We ran hybrid DFT (HSE06) on a neutral nickel vacancy defect (Vac_Ni) (next to 4 Ni and 8 Pt) in Pt4Ni3Ga (C2/m, no. 12) (supercell size: 32 atoms, reference: pure elements) (remark: doubtful: it includes the strain energy of another functional's geometry) and found that its E_f is 1.3 eV.

We ran MACE-MPA-0 (machine-learned potential) on a neutral S vacancy (site 7 of 7) in Nb3MoS7Se (R3m) (36-atom cell, from the pure elements) (remark: doubtful: it includes the strain energy of another functional's geometry) and found that its E_f is 2.3 eV.

We ran SevenNet-0 (machine-learned potential) on NpFe2Si2 (I4/mmm, no. 139) and found that its ΔH_f is -0.3 eV atom⁻¹.

We ran DFT (PBEsol) on Mn3Ni (P6_3/mmc, no. 194) and found that its ΔH_f is -0.1 eV atom⁻¹.

We ran MS2 on a neutral ruthenium vacancy defect (Vac_Ru) (next to 2 Nb, 5 Ru and 6 Ta) in Ta5NbRu6 (C2/m, no. 12) (supercell size: 24 atoms, reference: pure elements) (remark: doubtful: it includes the strain energy of another functional's geometry) and found that its E_f is 2.8 eV.

When the (110) surface plane of AgAuSn (F-43m, no. 216) (13.6 Å thick layer) is calculated with mBEEF, the D(E) averaged from about 0.2 eV below to about 0.2 eV above E_F is 0.442 states/eV per atom.

When a neutral rhodium vacancy defect (Vac_Rh) (11-fold site) in ZrRh3Ge2 (P6_3/mmc, no. 194) (supercell of 36 atoms) is calculated with DFT (r2SCAN), the D(E) averaged from about 0.4 eV below to about 0.4 eV above E_F is 0.404 states/eV per atom.

When SrZnGa2 (Cmcm) is calculated with optPBE-vdW, the D(E) averaged from about 0.2 eV below to about 0.2 eV above E_F is 0.364 states/eV per atom.

When a neutral lead vacancy defect (Vac_Pb) (site 2 of 4) in ordered PbS0.125Se0.875 (Pmmm, no. 47) (supercell of 32 atoms) is calculated with AM05, the calculated widest band gap in the vicinity of the Fermi level is 0.443 eV and the calculated HOMO-LUMO gap is 0.000 eV.

We ran MACE-MPA-0 (machine-learned potential) on Mg2IrSi2 (P4/mbm, no. 127) and found that its volume per atom is 16 Å³/atom.

When ordered AgAlSTe0.5Se0.5 (P1, no. 1) is calculated with hybrid DFT (HSE06), the average bond length from Se to its 4 closest atoms is 2.561 Å.

We ran DFT (PBEsol) on the (110) surface plane of Fe4NiAl5 (P4/mmm, no. 123) (8.1 Å thick layer) and found that its specific surface energy is 2.2 J m⁻².

When the (11-20) surface plane of ordered AlP0.2Sb0.8 (R3m, no. 160) (4.3 Å thick layer) is calculated with hybrid DFT (HSE06), the calculated smallest direct gap is 2.319 eV.

We ran DFT (r2SCAN) on the (001) surface plane of Co5Ni2 (C2/m, no. 12) (5.4 Å thick layer) and found that its avg. NN distance r_NN is 2.350 Å, its height difference between the highest and lowest nuclei in the film is 4.351 Å and its shortest interatomic contact is 2.304 Å.

We ran LAK on RuAl5 (I4/mcm, no. 140) and found that its D(E) averaged from about 0.4 eV below to about 0.4 eV above E_F is 0.415 states/eV per atom.

When RbGaSbH (P3m1, no. 156) is calculated with r2SCAN+D4 (remark: doubtful), the reciprocal of the direction-averaged inverse hole effective mass is 0.135 m_0.

When the (110) surface plane of LaCoPdP2 (P4/nmm, no. 129) (4.1 Å thick layer) is calculated with HSE12 (remark: doubtful), the calculated smallest direct gap is 0.654 eV.

We ran DFT (r2SCAN) on a chromium atom occupying a zinc lattice site (Cr_Zn) in wurtzite ZnS (12.5% Cr-doped) and found that its total magnetic moment per cell is 4 Bohr magnetons and its largest single-site spin moment (m_max) is 3.440 Bohr magnetons.

We ran SCAN on a tin atom occupying an aluminum lattice site (Sn_Al) in ordered Sc0.5Ga0.25Al0.25N (P2/m, no. 10) (site fraction 1/4) (remark: doubtful: it includes the strain energy of another functional's geometry) and found that its substitution energy E_sub is 4.7 eV.

When ordered CdSe0.375S0.125Te0.5 (Pm, no. 6) is calculated with Stillinger-Weber (force field), the K_0 is 48 GPa.

We ran optB88-vdW on neutral ruthenium on the aluminum site (Ru_Al) in TiNb2Ru4Al (R-3m, no. 166) (supercell of 32 atoms) and found that its D(E) averaged from about 0.4 eV below to about 0.4 eV above E_F is 0.540 states/eV per atom.

We ran DFT (PBEsol) on a neutral oxygen vacancy defect (Vac_O) (site 5 of 5) in Sr4Ti4O11 (Pmm2, no. 25) (supercell size: 38 atoms, reference: pure elements) and found that its E_f is 5.8 eV.

When the (100) surface of NaAgF2 (C2/m) (5.4 Å film) is calculated with DFT (r2SCAN), the calculated energy gap is 2.6 eV.

When Pd4Te (Fdd2) is calculated with DFT (PBEsol), the volume per atom is 16 Å³/atom.

When BaSn5Te6 (C2/m, no. 12) is calculated with DFT (PBEsol) (remark: doubtful), the reciprocal of the direction-averaged inverse hole effective mass is 0.105 m_0.

When Bi substituting for Si in SiS2 (P21/c) (1 in 12) is calculated with rVV10, the total magnetic moment per cell is 1 Bohr magnetons and the largest single-site spin moment (m_max) is 0.187 Bohr magnetons.

When the (100) surface plane of RbAgH2Br4 (I222, no. 23) (9.2 Å thick layer) is calculated with TPSS, the electron affinity (EA) is 3.0 eV.

When a neutral ytterbium vacancy defect (Vac_Yb) (14-fold site) in Yb5Cu2Cd (I4/mcm, no. 140) (supercell of 32 atoms) is calculated with N12 (remark: doubtful), the D(E) averaged from about 0.4 eV below to about 0.4 eV above E_F is 0.576 states/eV per atom.

We ran DFT (PBEsol) on an indium atom occupying a silver lattice site (In_Ag) in MgY3Ag4 (P4/mmm, no. 123) (site fraction 1/16) and found that its D(E) averaged from about 0.4 eV below to about 0.4 eV above E_F is 0.718 states/eV per atom.

When the (100) surface of Ta3Mo (I4/mmm) (11.5 Å film) is calculated with DFT (LDA), the calculated energy gap is 0.0 eV.

When a carbon atom occupying a nitrogen lattice site (C_N) (next to 1 Al and 3 Ga) in InGa3Al2N6 (P31m, no. 157) (site fraction 1/18) is calculated with r2SCAN+D4 (remark: doubtful: it includes the strain energy of another functional's geometry), the substitution energy E_sub is 4.2 eV.

We ran DFT (r2SCAN) on neutral arsenic on the copper site (As_Cu) in UCu2As2 (P-3m1, no. 164) (supercell size: 30 atoms, reference: pure elements) (remark: doubtful: it includes the strain energy of another functional's geometry) and found that its E_f is 2.2 eV.